Calculated properties

Calculations on Al₅Ni₃Sc₂ (Cmc2₁) with r2SCAN meta-GGA yield an unscreened Drude plasma frequency ħω_p of 3.62 eV, a minimum Drude plasma frequency over polarization directions of 1.96 eV, a ħω of the lowest plasmon of 16.27 eV, a −ε′/ε″ (633 nm) of 0.03, a solar energy absorption of an opaque layer of 40 % and a light transmittance τv of a 10 nm layer of 24 %.
With r2SCAN meta-GGA, we obtain for CeNi₉Si₂ (I4₁/amd) an unscreened Drude plasma frequency ħω_p of 2.76 eV, a minimum Drude plasma frequency over polarization directions of 1.87 eV, a ħω of the lowest plasmon of 15.80 eV, a −ε′/ε″ (633 nm) of 0.44, a solar energy absorption of an opaque layer of 32 % and a light transmittance τv of a 10 nm layer of 19 %.
With r2SCAN meta-GGA, we obtain for InLiPd₂ (I4/mmm) an unscreened Drude plasma frequency ħω_p of 6.82 eV, a minimum Drude plasma frequency over polarization directions of 5.85 eV, a −ε′/ε″ (633 nm) of 0.87, a solar energy absorption of an opaque layer of 30 %, a light transmittance τv of a 10 nm layer of 38 % and a hyperbolic bandwidth of 0.00 eV.
With r2SCAN meta-GGA, we obtain for Ag₈AlGa₂ (C2/m) an unscreened Drude plasma frequency ħω_p of 7.16 eV, a minimum Drude plasma frequency over polarization directions of 6.83 eV, a ħω of the lowest plasmon of 9.12 eV, a −ε′/ε″ (633 nm) of 1.3, a solar energy absorption of an opaque layer of 21 % and a light transmittance τv of a 10 nm layer of 29 %.